Calculated properties

| compound | symmetry | case | functional | remark | result |
|---|---|---|---|---|---|
| tetragonal Li2ZnHfS4 | #111 | - | BLYP | - | ΔHf -1.4 eV atom⁻¹ |
| MgSnN2 | I-42d | - | MACE-MPA-0+D3(BJ) (machine-learned potential) | - | bulk modulus B 143 GPa |
| PdSeO3 | - | neutral Pd vacancy in a sheet, 40-atom cell, from the pure elements | MS-PBEl | doubtful: it includes the strain energy of another functional's geometry | defect formation enthalpy ΔHf 1.9 eV |
| TiSi3C4 | P3m1 | Ta substituting for Ti (site 2 of 2), 25% Ta | DFT-PBEsol | doubtful | net spin magnetic moment per cell 0.469 μ_B; highest spin magnetic moment among all atomic sites 0.089 μ_B |
| Ti2PtNiAl2 | P-6m2 | neutral Al-on-Pt antisite, 36-atom cell, from the pure elements | r2SCAN+SOC | doubtful | defect formation enthalpy ΔHf 1.8 eV |
| NaMnSi2O6 | C2/c | - | optPBE-vdW | - | calculated ε(lowest unoccupied) − ε(highest occupied) 0.581 eV |
| trigonal NaBa3Nb2O9 | #164 | neutral O vacancy defect (Vac_O) (next to 2 Nb), vs. pure elements, 30 atoms/cell | DFT-r2SCAN | - | defect formation enthalpy ΔHf -0.3 eV |
| trigonal KNaTeBr6(11-20) slab | #149 | 3.7 Å thin film | DFT-r2SCAN | - | mean nearest-neighbor separation 2.759 Å; film thickness t from the outermost nuclear positions 2.728 Å; minimum interatomic distance 2.671 Å |
| monoclinic CaMgAuIn(110) slab | #12 | 12.4 Å thin film | rMS-RPBEl | - | calculated energy band gap 0.0 eV |
| Ir3CoSi2 | Pmc21 | (110) surface, 6.9 Å film | DFT-HSE06 | - | calculated energy band gap 0.0 eV |
| monoclinic Cd3ZnS3Te | #8 | - | DFT-r2SCAN | - | a 15.60 Å; b lattice parameter 4.170 Å; c-axis lattice parameter 7.230 Å |
| orthorhombic LuNiAl2 | #63 | - | DFT-PBEsol | - | electronic DOS in a window of about ±0.2 eV centered on the Fermi energy 0.416 states/eV per atom |
| cubic perovskite potassium vanadium trifluoride | - | Sr dopant on a K site (Sr_K), 1-in-8 replacement | DFT-PBEsol | not the ground state | calculated width of the largest electronic gap close to EF 0.326 eV; calculated ε(lowest unoccupied) − ε(highest occupied) 0.000 eV |
| tetragonal Al4NPAs2 | #121 | - | DFT-HSE06 | - | calculated energy band gap 1.3 eV |
| cubic Sc2IrCu | #225 | Zr dopant on a Sc site (Zr_Sc), 1-in-16 replacement | DFT-r2SCAN | - | electronic DOS in a window of about ±0.4 eV centered on the Fermi energy 0.560 states/eV per atom |
| tetragonal Zr3TiN4H4 | #107 | - | DFT-PBEsol | - | volume per atom 11 Å³/atom |